Calculated properties

r2SCAN meta-GGA predicts that Na2NiSe2 (Cmc2_1, #36) has a computed band gap of 0.70 eV.
r2SCAN meta-GGA gives Ca3AuIn3Ge2(10-10) surface (P-62m, #189) (film 12.7 angstroms in thickness) a density of states within about 0.2 eV of the Fermi level of 0.319 states/eV per atom.
r2SCAN meta-GGA predicts that substitutional gallium on the magnesium site (GaMg) (site 1 of 4) in Mg9In2Al (P4/mmm, #123) (1-in-36 replacement) has a substitution energy of -0.08 eV.
DFT-LDA gives substitutional barium on the rubidium site (BaRb) (site 1 of 2) in Rb2InBiBr6 (R3, #146) (1-in-6 replacement) (remark: doubtful: it includes the strain energy of another functional's geometry) a substitution energy of -0.41 eV.
r2SCAN meta-GGA predicts that neutral zinc on the sulfur site (ZnS) (site 1 of 6) in CdZn7S6Se2 (P3m1, #156) (cell size N_atoms = 48) has a mean outward shift of the defect site's first shell of neighbours of 0.117 Å and a largest shift of a host atom of 0.213 Å.
DFT-LDA gives LaRhGe (C2/m, #12) (remark: doubtful: it includes the strain energy of another functional's geometry) a formation energy of -0.85 eV per atom.
r2SCAN meta-GGA gives a neutral vacant cobalt site (VCo) (site 1 of 3) in Co6NiSi7 (C2/m, #12) (cell size N_atoms = 28) a density of states within about 0.4 eV of the Fermi level of 0.396 states/eV per atom, a spin polarisation near the Fermi level of -36.35 %, a net spin moment of the cell of 7.296 μB and a largest spin moment on one atom of 0.959 μB.
DFT (PBEsol) gives In substituting for Sr in scheelite-type SrMoO4 (I41/a) (1 in 4) (remark: doubtful: it relaxed to a cell whose proportions differ from the given one's by over 8%) a computed widest gap near the Fermi level of 2.170 eV and a computed gap between filled and empty levels of 0.000 eV.
DFT (PBEsol) gives AgSnZnMnSe4 (C2, #5) a volume of 25.6 Å³ per atom.
HSE06 hybrid DFT predicts that Al5P2AsSb2 (R3m, #160) has a computed band gap of 0.97 eV.
DFT (PBEsol) gives Li2MgZnN2 (R3m) a lowest optical phonon at the zone centre (negative if imaginary) of 199.5 cm⁻¹.
DFT (PBEsol) gives Cs2K2SnGeF12 (C2) an electron effective mass of 0.85 electron masses.